Computed values

Crystal, Symmetry, Theory, Result
cubic IrRhCr4, #216, r2SCAN, imaginary dielectric function ε2 (interband only) at 3 eV 24; imaginary dielectric function ε2 (interband only) at 5 eV 13
SrGdFe4C4, P4/mmm, r2SCAN, imaginary dielectric function ε2 (interband only) at 3 eV 7.7; imaginary dielectric function ε2 (interband only) at 5 eV 8.4
hexagonal VScC2, #194, r2SCAN, imaginary dielectric function ε2 (interband only) at 0.5 eV 38; imaginary dielectric function ε2 (interband only) at 0.75 eV 33; imaginary dielectric function ε2 (interband only) at 1 eV 22; imaginary dielectric function ε2 (interband only) at 1.25 eV 16; imaginary dielectric function ε2 (interband only) at 1.5 eV 12; imaginary dielectric function ε2 (interband only) at 2 eV 9.8
Sc3S4, C2/m, r2SCAN, imaginary dielectric function ε2 (interband only) at 3 eV 4.1; imaginary dielectric function ε2 (interband only) at 5 eV 6.7
tetragonal AlZnAu2, #99, r2SCAN, imaginary dielectric function ε2 (interband only) at 0.5 eV 7.2; imaginary dielectric function ε2 (interband only) at 0.75 eV 16; imaginary dielectric function ε2 (interband only) at 1 eV 24; imaginary dielectric function ε2 (interband only) at 1.25 eV 37; imaginary dielectric function ε2 (interband only) at 1.5 eV 48; imaginary dielectric function ε2 (interband only) at 2 eV 21
orthorhombic RuTbSi, #62, r2SCAN, imaginary dielectric function ε2 (interband only) at 3 eV 15; imaginary dielectric function ε2 (interband only) at 5 eV 9.6
cubic SnIrCoZr, #216, r2SCAN, imaginary dielectric function ε2 (interband only) at 0.5 eV 0.00; imaginary dielectric function ε2 (interband only) at 0.75 eV 0.00; imaginary dielectric function ε2 (interband only) at 1 eV 0.00; imaginary dielectric function ε2 (interband only) at 1.25 eV 2.5; imaginary dielectric function ε2 (interband only) at 1.5 eV 9.5; imaginary dielectric function ε2 (interband only) at 2 eV 14
Li6Ag5Zn, C2/m, r2SCAN, imaginary dielectric function ε2 (interband only) at 3 eV 2.5; imaginary dielectric function ε2 (interband only) at 5 eV 2.2